Simulation summary

Task: estimate the TASK result for the (110) surface of TiRuFeGe in F-43m (4.2 Å film) (remark: doubtful).
Answer: largest atomic spin magnetic moment 2.696 Bohr magnetons